Computed values

surface reaction AlHF$_2$_ads → AlF$_2$_ads + H_ads on single-crystal Mo(110)
functional: rev-vdW-DF2
remark: this method missed its lab check
transition-state energy relative to the gas-phase reactant: -2.41 eV

surface reaction CO$_2$_ads → CO_ads + O_ads on single-crystal Ru(10$\bar{1}$1)
functional: RPBE//rev-vdW-DF2
transition-state energy relative to the gas-phase reactant: 0.26 eV